{"formula": "F-covered Ru(0001) at a coverage of 4.0 F atoms/nm², starting from the clean surface", "case": "surface area of 0.76 nm² per cell", "xc": "rev-vdW-DF2//r2SCAN+rVV10", "remark": "r2SCAN+rVV10 missed its lab check on level shifts", "φ [eV]": 5.75, "ΔWF vs. unmodified surface [eV]": 0.52}
{"formula": "Si (silicon)", "case": "pair made of substitutional Sn and the F interstitial, charge 0, spin 1/2, about Cs symmetry, nucleus: Si with 4 Si at 2.33 to 2.37 Å, 3.22 Å from the atom with the most spin, mean of 2 alike", "xc": "PBEsol on HSE06 geometries", "remark": "this charge is never the stable one; probably depends on the cell's size; the isotropic part lacks core polarization", "²⁹Si isotropic hyperfine coupling constant [MHz]": -22.0, "A_dip(²⁹Si) (A∥ = A_iso + 2A_dip) [MHz]": 0.10}
{"formula": "S substituting for Ti at the metastable form of the coincidence interface of C54 TiSi2(001) with N-terminated wurtzite AlN(000-1)", "case": "substituting on the most open Ti site, one solute atom per 0.79 nm², matched at 4:9 surface cells, rotated by 0.1°, AlN strained by 2.5% and 1.9%, with a the shortest axis and c the longest", "xc": "r2SCAN", "remark": "not checked against measurements; an idealized interface, with no sites tried inside the AlN; the clean interface may be only metastable; the solute relaxes over 1 Å off that site", "E_seg vs. substitutional solute in bulk TiSi2 (E_seg < 0: segregation favored) [eV]": -2.69}
{"formula": "the reaction Mo(CH3C(O)CHC(CH2)O)* → Mo* + CH3C(O)CHC(CH2)O* on Mo(321)", "xc": "rev-vdW-DF2", "d(Mo–C) at the transition state for the bond being cleaved [angstrom]": 2.95, "magnitude of the imaginary frequency at the transition state in the rigid-slab approximation [cm^-1]": 58, "net adsorbate charge at the transition state from Bader analysis [e]": -2.11, "ZPVE correction to the forward barrier height [eV]": 0.00}
{"formula": "unsupported (100) nanosheet comprising 8 cationic layers of orthorhombic Pca21-Hf0.5Zr0.5O2", "case": "c-axis polarization, alternating hafnium and zirconium planes, H2O uptake of 2 per 26 Å² per side", "xc": "r2SCAN+rVV10", "remark": "not checked against measurements", "d_1,2 (cation layers numbered from the P+ surface) [angstrom]": 2.647, "d_2,3 (cation layers numbered from the P+ surface) [angstrom]": 2.627, "d_3,4 (cation layers numbered from the P+ surface) [angstrom]": 2.626, "d_4,5 (cation layers numbered from the P+ surface) [angstrom]": 2.625, "d_5,6 (cation layers numbered from the P+ surface) [angstrom]": 2.626, "d_6,7 (cation layers numbered from the P+ surface) [angstrom]": 2.628}
{"formula": "monoclinic ZrO2", "sg": "P21/c", "case": "interstitial Zn, in the lowest form on its migration path", "xc": "HSE06", "remark": "a rival form or path lies close; not checked against measurements", "ΔV_rel (q = +2, EF = EV) [Å3]": 7.6, "V_rel (q = +2, EF = CBM) [Å3]": 6.5}
{"formula": "gas-phase reaction Si(OMe)3(OPh) → Si(OMe)3 + OPh", "xc": "a collision-limit estimate on r2SCAN-D4//PBE0-D3(BJ)", "remark": "not checked against measurements", "upper bound on log10(k∞/s⁻¹) at 200 °C": -26.0, "upper bound on log10(k∞/s⁻¹) at 300 °C": -17.9, "upper bound on log10(k∞/s⁻¹) at 400 °C": -12.3}
{"formula": "gas-phase ligand exchange Ru(dmpd)2 + Al(CH3)3 → Ru(dmpd)(CH3) + Al(dmpd)(CH3)2", "case": "dmpd: 2,4-dimethylpentadienyl", "xc": "r2SCAN-D4//ωB97X-D3(BJ)", "remark": "not checked against measurements", "TS enthalpy at 298 K relative to separated reactants (singlet pathway, step 1 of 2) [kJ/mol]": 54.6}
{"formula": "(101)-oriented α-cristobalite SiO2 with a single-silanol surface concentration of 4.9 × 10¹⁴ cm⁻²", "case": "surface O atom (bonded to H and Si, and to Hf of the adsorbate; 0.2 Å below the adsorbate-free surface's top heavy atom) beside the adsorbed product of the step O-Hf(MeCp)2(OMe)* + O3 → O-Hf(MeCp)(OMe)(MeCpO3)* (earlier: Hf(MeCp)2Me(OMe) binds at O-H and loses Me as CH4), at a coverage of 0.61/nm²", "xc": "r2SCAN ΔSCF on r2SCAN+rVV10 geometries", "remark": "its lab check passed, but had no case like this; the product may have lower forms", "O 1s core ionization energy (relative to the vacuum level of the surface with no adsorbate, calibrated using one experimental peak) [eV]": 538.98, "EB(O 1s) − EB(substrate O 1s) [eV]": 1.00, "initial-state part of BE(O 1s) − BE(substrate O 1s) [eV]": 0.96, "O 1s final-state shift vs. the substrate line [eV]": 0.04}
{"formula": "gas-phase reaction Co(allyl)(CO)3 → Co(CO)3 + allyl", "xc": "r2SCAN-D4//PBE0-D3(BJ)", "remark": "not checked against measurements", "bond dissociation enthalpy at 298 K [kJ/mol]": 236.2}
{"formula": "cubic TiN (titanium mononitride)", "sg": "Fm-3m", "case": "compressed along the [110] axis, cell otherwise free to relax", "xc": "r2SCAN", "remark": "past the first instability in r2SCAN", "lateral strain normal to both the load axis and [001] at 20% axial compression [%]": 11.7, "lateral strain normal to both the load axis and [001] at 22% axial compression [%]": 13.4, "lateral strain normal to both the load axis and [001] at 23% axial compression [%]": 14.4, "lateral strain normal to both the load axis and [001] at 23.5% axial compression [%]": 14.9, "lateral strain normal to both the load axis and [001] at 24% axial compression [%]": 15.7, "lateral strain normal to both the load axis and [001] at 25.1% axial compression [%]": 16.5}
{"formula": "zinc blende GaN", "case": "relaxed lattice, no epitaxial constraint", "xc": "LDA", "a lattice parameter [angstrom]": 4.457}
{"formula": "GaN (wurtzite), La content 16.7% of cation sites", "case": "(0001) film, εxx = εyy = -2%, single SQS cell (Ga40La8N48)", "xc": "r2SCAN+rVV10", "mean qB(Ga) [e]": 1.63, "mean qB(La) [e]": 1.84, "mean qB(N) [e]": -1.67}
{"formula": "amorphous InGaZnO4 of low density (4.75 g/cm³)", "case": "O atom (bonded to 1 Ga and 2 Zn; 3.72 Å from the defect) at interstitial H (charge +1; as a hydroxyl; nearest metals Ga at 2.4 Å, Ga at 2.6 Å, Zn at 2.7 Å, Zn at 2.9 Å and In at 3.2 Å)", "xc": "r2SCAN", "remark": "such values missed their lab check; a learned potential made the glass", "oxygen-17 quadrupolar coupling C_Q [MHz]": 5.71, "asymmetry parameter η of the electric field gradient tensor": 0.10}
{"formula": "ZnO (zinc(II) oxide)", "case": "Na substitutional on Zn, atoms exchanged with reservoirs of the pure elements", "xc": "rev-vdW-DF2 with HSE06 band edges", "remark": "not checked against measurements", "defect formation enthalpy with the Fermi energy at midgap [eV]": 1.54, "thermodynamically stable charge state at EF = E_VBM + Eg/2 [e]": -1}
{"formula": "CNH(a) → NH(a) + C(a) on the copper (111) surface", "xc": "r2SCAN+rVV10//rev-vdW-DF2", "remark": "the same calculation in rev-vdW-DF2 missed its lab check", "activation barrier relative to the adsorbed reactant [eV]": 2.50}
{"formula": "an isolated pair of neutral F and Ir atoms", "case": "lowest electronic state found, relative to the separate atoms", "xc": "scalar-relativistic MP2", "remark": "not checked against measurements; lacks spin-orbit coupling, which matters here", "potential energy of interaction with the atoms 0.8 Å apart [eV]": 174.2, "potential energy of interaction with the atoms 0.9 Å apart [eV]": 102.5, "potential energy of interaction with the atoms 1 Å apart [eV]": 59.92, "potential energy of interaction with the atoms 1.1 Å apart [eV]": 33.63, "potential energy of interaction with the atoms 1.2 Å apart [eV]": 17.34, "potential energy of interaction with the atoms 1.3 Å apart [eV]": 7.476}
{"formula": "Al in place of one Ir atom 0.6 Å below the Si-terminated IrSi(011) surface", "case": "axes b < a < c, Al relaxes off the site", "xc": "BEEF-vdW on rescaled rev-vdW-DF2 geometries", "remark": "the same calculation in rev-vdW-DF2 missed its lab check on pure metals; reference state: a whole plane shifted sideways, so it may depend on the slab's size", "segregation energy E_seg with respect to the same type of site at a depth of 3.5 Å (negative if this site is favoured) [eV]": 0.19}
{"formula": "amorphous HfO2/monolayer WS2 stack", "case": "mean line of the regular O atoms inside the amorphous HfO2 in a stack", "xc": "HSE06 ΔSCF on HSE06+D3(BJ) geometries", "remark": "one small model of the interface", "core-level O 1s binding energy (from the valence band maximum of monolayer WS2, calibrated to one measured line) [eV]": 528.76}
{"formula": "reaction step ScBr3* + Al(CH3CH(CH2)CH3)2* → ScBr2* + Al(CH3CH(CH2)CH3)2Br* on Al3Sc(111) with both Al and Sc in the terminating layer", "xc": "rev-vdW-DF2", "remark": "this method missed its lab check; no saddle was found on the path", "energy barrier of the proposed pathway from the isolated adsorbed reactants [eV]": 0.90}
{"formula": "CH2CCH + O → CH2CC + OH reaction with all species adsorbed on Ir(211)", "xc": "rev-vdW-DF2", "remark": "not checked against measurements", "surface reaction energy ΔE, each adsorbate in its own cell [eV]": -0.12}
{"formula": "bare W(110)", "case": "C atom (bonded to 3 H and C) of intact adsorbed acetic acid, coverage 0.88 per nm²", "xc": "r2SCAN+rVV10", "remark": "at best metastable, as a reacted form is lower", "shortest C–H bond length [angstrom]": 1.09, "largest bond length d(C–H) [angstrom]": 1.10, "bond distance R(C–C) [angstrom]": 1.50, "height above the topmost non-hydrogen atom of the adsorbate-free surface [angstrom]": 3.3}
{"formula": "Ir(OH)⁻ + Cl dissociation channel of electron attachment to an isolated IrCl(OH) molecule", "xc": "ωB97M-V//ωB97X-D3(BJ)", "remark": "not checked against measurements; a ground state's spin is unsure", "reaction threshold energy from thermochemistry at 0 K [eV]": 2.86}
{"formula": "rutile germania", "sg": "P42/mnm", "case": "As substitutional on Ge, ground-state structure at each charge state q", "xc": "DD-r2SCAN", "remark": "not checked against measurements", "ΔV_rel (q = -1, EF = EV) [Å3]": 10.7, "V_rel (q = -1, EF = CBM) [Å3]": 2.3, "sensitivity of the defect formation energy to biaxial tensile strain in the (001) plane, charge state -1, electron chemical potential at the VBM [meV/%]": -194, "linear coefficient of E_f(ε) for uniaxial stress in the [100] direction, ε > 0 in tension, charge state -1, εF at the VBM [meV/%]": -51}